DFT results

According to RPBE ΔSCF on r2SCAN+rVV10 geometries, a surface Cu atom (bonded to 9 Cu, and to Si of the adsorbate; level with the adsorbate-free surface's top heavy atom; Cu-Cu 2.48 to 2.56 Å, Cu-adsorbate Si 2.53 Å; one of 2 alike) beside reacted Si2H6 (split into 2 × SiH3 (on Cu)) on bare Cu(111) (coverage 1.14 per nm²) (remark: its lab check passed, but had no case like this; other products may be lower) has a Cu 2p3/2 binding energy (referenced to the Fermi level, calibrated to one measured line) of 932.75 eV and a Cu 2p3/2 CLS relative to the substrate component of -0.06 eV.